Computed values

When CdHg4Se3STe [C2221] is calculated with r2SCAN+D3(BJ)-ATM (remark: doubtful: it includes the strain energy of another functional's geometry), the energy of formation is -0.3 eV/atom.
When anti-PbCl2-type Rb₂Te is calculated with r2SCAN+D3(BJ)-ATM, the volume is 45 Å³/atom.
We ran DFT (PBEsol) on NiPtO₃(11-20) [R-3, rhombohedral] (7.7 Å film) (remark: not the ground state) and found that its calculated band gap is 0.0 eV.
When CaCdC₄N₄S₄ [C2, monoclinic] is calculated with PET-MAD-S 1.6 (machine-learned potential), the bulk modulus is 11 GPa.
We ran WC on a Ba atom occupying a K lattice site in KFeFCl₂ [P4/mmm, tetragonal] (1 in 6) (remark: doubtful) and found that its net spin moment of the cell is 0.000 μB and its largest spin moment on one atom is 3.428 μB.
We ran DFT (PBEsol) on a Rh atom occupying a Sn lattice site in Au₅Sn [R32, rhombohedral] (12.5% Rh) and found that its density of states within about 0.4 eV of the Fermi level is 0.345 states/eV per atom.
When Ti₂TaMn(1 1 0) [P4/mmm, tetragonal] (4.2 Å film) is calculated with hybrid DFT (HSE06), the density of states within about 0.2 eV of the Fermi level is 0.665 states/eV per atom.
We ran TM on B₄NP₂As(0 1 0) [Cm, monoclinic] (6.1 Å film) and found that its electron affinity is 4.4 eV.